DFT results

## MoPt2-type VPt2 (Immm)
rev-vdW-DF2 results
density of states within about 0.2 eV of the Fermi energy: 0.699 states/eV per atom
average Fermi velocity: 4.592 10⁵ m/s

## AgAl (P2/m)
PBE+D3 results
calculated energy gap: 0.00 eV

## tetragonal scheelite BiO4V(001), 11.8 Å film
HSE06 results
electron affinity χ: 4.70 eV

## PbSe (Cmcm), sheet, 1 layer
PBEsol results
remark: doubtful: it includes the strain energy of another functional's geometry
enthalpy of formation: -0.42 eV/atom

## MnP(100) (Pnma), 7.7 Å film
PBEsol results
total magnetic moment per atom: 0.82 μB per atom

## YAg2Au2In (Imm2)
PET-OMat-S (machine-learned potential) results
ω_max(Γ) of the simulation cell: 223.7 cm⁻¹

## GeO4Si(100) (P-42_1m), 8.5 Å film
LDA results
ionization energy: 8.71 eV

## Tl2SiF6 (Fm-3m), neutral Cu interstitial, 36-atom cell
PBEsol results
maximum atomic displacement in the host lattice: 0.458 Å